DFT results

Crystal & Space group & Method & Result & observed \\
\hline
MgCdZnTe3 & P3m1 & SevenNet-l3i5 (machine-learned potential) & modulus of rigidity (Hill average) 13.88 GPa; Hill-averaged Young's modulus 36.93 GPa; C11 58.11 GPa; C12 26.77 GPa; C13 22.94 GPa; C33 64.86 GPa & - \\
CdSnO₃ & #12 & MACE-MPA-0 (machine-learned potential) & modulus of rigidity (Hill average) 25.54 GPa; Hill-averaged Young's modulus 70.31 GPa; polycrystalline Poisson's ratio ν (Hill average) 0.377; polycrystalline longitudinal elastic wave velocity v_l 4.489 km s⁻¹; shear sound speed (polycrystalline) 1.998 km s⁻¹; Debye characteristic temperature from elastic data 275.3 K & CdSnO3 (perovskite structure, Pnma): longitudinal speed of sound 6.33 km/s (polycrystal), transverse speed of sound 3.38 km/s (polycrystal) \\
YAl₃O₆ & #146 & PET-OMat-S (machine-learned potential) & modulus of rigidity (Hill average) 95.12 GPa; Hill-averaged Young's modulus 243.2 GPa; C11 356.2 GPa; C12 151.7 GPa; C13 92.09 GPa; C33 284.3 GPa & - \\
Sc2O2Te & I4/mmm & RPBE & modulus of rigidity (Hill average) 37.41 GPa; Hill-averaged Young's modulus 97.56 GPa; C11 195.2 GPa; C12 53.47 GPa; C13 33.40 GPa & - \\